Calculated properties

1. amorphous 2:3:1 indium-gallium-zinc oxide, O atom (bonded to 2 In and 1 Ga; 3.68 Å from the defect) at an O vacancy (charge +2; the missing O was bonded to 1 In and 2 Ga; nearest metals In at 2.1 Å, Ga at 2.3 Å, Ga at 2.5 Å, Ga at 2.6 Å and Ga at 3.5 Å): r2SCAN meta-GGA (remark: such values missed their lab check; a learned potential made the glass) C_Q (e²qQ/h) of ¹⁷O 4.98 MHz, ηQ 0.56
2. the gas-phase reaction [GaH2(OMe)]2 → 2 GaH2(OMe): a collision-limit estimate on r2SCAN-D4//PBE0-D3(BJ) (remark: not checked against measurements) upper bound on log10(k∞/s⁻¹) at 200 °C -1.5, upper bound on log10(k∞/s⁻¹) at 300 °C 2.1, upper bound on log10(k∞/s⁻¹) at 400 °C 4.7
3. 2H-WS₂ [P6₃/mmc], erbium dopant on a tungsten site: G₀W₀@r2SCAN + r2SCAN+rVV10 relaxation energies (remark: the carriers may be the host's own; a doubtful quasiparticle; not converged with the cell's size; not checked against measurements; 4f levels left out) (0/−) CTL above the VBM 0.18 eV
4. reaction MoO₂Cl₂* + Si* → MoO₂Cl* + SiCl* on Mo(110) precovered with 10.7 Si per nm², supercell area of 1.12 nm²: r2SCAN+rVV10//rev-vdW-DF2 (remark: the same calculation in rev-vdW-DF2 missed its lab check on clean surfaces' barriers; an adsorbed state may be short-lived; the surface itself rearranges) barrier height from the separately adsorbed reactants 1.01 eV
5. OH-terminated amorphous SiO₂ (4.1 OH nm⁻²), band of the O-H stretch of hydrogen-bonded OH bonded to Si (the lower in wavenumber of 2 such; one mode per cell) at the reacting site after the step O-SiHCl2* + H2O → O-SiHCl(OH)* + HCl (earlier: SiHCl3 binds at O-H and loses Cl as HCl), 1.5 nm² surface cell: r2SCAN+rVV10 (remark: one small patch, and a learned potential made the glass; the product may have lower forms) mean bond length ⟨r⟩ of the stretching bonds 0.990 angstrom, interatomic force constant along the bond axis, from the Cartesian Hessian 36.4 eV/Å², dHB(H···O) 1.63 angstrom
6. gaseous NbCl2, name: niobium dichloride: r2SCAN-D4//ωB97X-D3(BJ) (remark: the doublet is spin-contaminated, so the true gap may differ much) relative electronic energy of the doublet state (quartet = 0) 0.51 eV
7. lanthanum-doped GaN, hexagonal BN-like polymorph with planarity enforced, 16.7% cation-site doping, on a wurtzite-phase (0001) template at +3% epitaxial strain, single quasirandom Ga₄₀La₈N₄₈ supercell: HSE06 on r2SCAN+rVV10 geometries (remark: this method missed its lab check) calculated bandgap energy (counting any defect levels) 2.3 eV
8. TaTiN₂ [I4₁/amd], cobalt dopant on a nitrogen site, ordered phase of the alloy: PBEsol on r2SCAN geometries (remark: not checked against measurements) dissolution energy of Co with bulk Co and N₂ as reference states 4.78 eV
9. Ru(0001), with a quarter layer of O in hcp hollows (2×2), O atom (bonded to H and S; donating an H bond to O) of intact adsorbed MeSO3H, coverage 0.99 per nm²: PBEsol ΔSCF on r2SCAN+rVV10 geometries (remark: not checked against measurements; at best metastable, as a reacted form is lower) core-level O 1s binding-energy shift (relative to O bonded to H and S in gaseous MeSO3H, after adding the adsorbate-free surface's work function) -1.97 eV
10. Zr_Mo-V_Se defect pair in a free-standing 2H-MoSe₂ monolayer: rev-vdW-DF2 most stable charge state for EF at midgap -1 e
11. adsorbed Cu monomer at a type-B step (triangular microfacet) on Au(111): transition-state theory on RPBE with r2SCAN+rVV10's prefactor (remark: the same calculation in r2SCAN+rVV10 missed its lab check on barriers) terrace diffusion hop rate per path at 25 °C 7.8e+10 s⁻¹
12. hydroxylated m-HfO₂(1̄11) slab with 2.3 singly coordinated and 2.3 bridge-bonded OH groups per nm² of surface, C atom (in C5MoO5; bonded to O and Mo; C-O 1.14 Å, C-Mo 2.08 Å; one of 4 alike) of the adsorbed product of the step Mo(CO)6 → Mo(CO)5* + CO, 0.76 nm⁻² coverage: PBEsol ΔSCF on r2SCAN+rVV10 geometries (remark: its lab check passed, but had no case like this; the product may have lower forms) C 1s core-electron binding energy (CEBE) from the adsorbate-free substrate's vacuum level on a scale anchored to one measured line 292.12 eV
13. Ge-O bond breaking by H₃PO₄(aq) in a cluster model of germanium (GeH₂(GeH₃)-OH), 3 additional explicit water molecules, 1 M etchant, associative mechanism: r2SCAN-D4/SMD//B3LYP-D4 (remark: this method missed its lab check; no saddle was found, so a constrained structure stands in for it) ΔG of TS2 vs. separated reactants (Ge–O cleavage, 25 °C) 18.9 kJ/mol
14. SiI₃OC(CH₃)(CHC(CH₃)(O))(ad) on the (011) face of IrSi ending in a layer of Si (b axis shortest, c axis longest): r2SCAN+rVV10//rev-vdW-DF2 (remark: the same calculation in rev-vdW-DF2 missed its lab check; a lower, chelated state may have been missed) Ead (negative = bound) -2.90 eV, formation energy referenced to gas-phase CH₄, H₂O, SiH₄, HI and H₂ 0.59 eV
15. H-covered Si(001)-2×1, band of the Si-H stretch of SiH bonded to B and two Si (one mode per cell) at the reacting site after the step BH3(g) + H* → BH2* + H2(g) (at a surface Si atom), 2.4 nm² cell: DFT (PBEsol) (remark: not checked against measurements; the product may have lower forms) out-of-plane IR intensity per cell 7.3 km/mol
16. a-InGaZnO₄, O atom (of those within 4 Å) whose 1s level changes most at an O vacancy holding two H (charge 0): LAK on r2SCAN geometries (remark: such values missed their lab check; a learned potential made the glass; some sites aren't minima in HSE06; some sites include a lasting rearrangement of the glass) mean abs(C_Q) of ¹⁷O over 15 sites 3.73 MHz, smallest absolute ¹⁷O NQCC (C_Q) of 15 oxygen sites 1.50 MHz, maximum absolute nuclear quadrupole coupling constant C_Q of oxygen-17 among 15 sites 4.93 MHz, standard deviation (1σ) of the magnitude of the ¹⁷O quadrupolar coupling constant C_Q over 15 sites 1.04 MHz
17. decomposition of adsorbed SiCl₂CH₃ to adsorbed CH₃ and adsorbed SiCl₂ on the Co(0001) surface: rev-vdW-DF2 (remark: this method missed its lab check) forward barrier Ea,fwd, referenced to the adsorbed reactant 0.80 eV
18. Cd_Sn defect in a free-standing 1T-SnSe₂ monolayer: HSE06 hybrid DFT (remark: a charge is only barely stable) most stable charge state for EF at midgap 0.00 e, highest thermodynamically stable charge state 2 e, minimum stable charge state -2 e
19. Hf(HBr)NBr₃* on Hf/N-terminated HfN(100): r2SCAN+rVV10//rev-vdW-DF2 (remark: the same calculation in rev-vdW-DF2 missed its lab check; the program warned about an electronic state) reaction energy to form it from solid hafnium and gaseous HBr, NH₃ and H₂ -9.92 eV
20. SiC [F-43m], 90° Shockley partial, Burgers vector 1/6⟨112⟩, line along ⟨110⟩, glide plane (111), core structure: glide set, with the single-period reconstruction, dipole array with cores 15 Å apart: r2SCAN meta-GGA (remark: not checked against measurements) smallest Si-C bond distance at the Si core 1.84 angstrom, longest Si–C bond length in the Si dislocation core 2.02 angstrom, Si-Si bond length at the Si core 2.40 angstrom
21. Ir [Fm-3m], jump of one solute Ge atom into a neighboring Ir vacancy, 2.72 Å jump with fractional vector 0, 0.5, 0.5: r2SCAN + a wind-force scattering model (remark: this method missed its lab check; its sign is often wrong in transition metals) K (= Z*w·ρ, j ∥ jump direction, negative along the electron flow) 42 micro-ohm cm
22. 4H-SiC (P63mc) with In on 6.25% of the C sites (3.0×10²¹ cm⁻³), periodic array of neutral dopants, site beside 4 Si (hexagonal), at the undoped r2SCAN lattice, site symmetry 3m, no spin-orbit coupling: TASK on r2SCAN geometries (remark: not checked against measurements; another form is close in energy, and other methods may prefer it) calculated mean energy of the third-lowest majority-spin impurity band in the gap (above the valence band edge) 2.65 eV, calculated bottom of the third-lowest majority-spin impurity band in the gap (above the valence band edge) 2.13 eV, calculated top of the third-lowest majority-spin impurity band in the gap (above the valence band edge) 3.46 eV, filling of the third-lowest majority-spin impurity band in the gap 56 %, share on In of the third-lowest majority-spin impurity band in the gap 31 %, share on In's neighbors of the third-lowest majority-spin impurity band in the gap 26 %
23. Cu in place of one Al atom 2.3 Å below the Al-terminated θ-CuAl2(001) surface: RPBE on rescaled rev-vdW-DF2 geometries (remark: the same calculation in rev-vdW-DF2 missed its lab check on pure metals) substitution energy of Cu for Al relative to bulk Cu and bulk Al 0.21 eV, segregation energy relative to the equivalent site 4.7 Å below the surface (negative if this site is favored) -0.04 eV
24. the reaction RhH(PF3)4* + H* → Rh(PF3)4* + H2* on Rh(111): rev-vdW-DF2 (remark: this method puts whole depositions too far uphill; an adsorbed state has a lower form, perhaps behind a barrier) ΔE_rxn (species adsorbed separately) -0.63 eV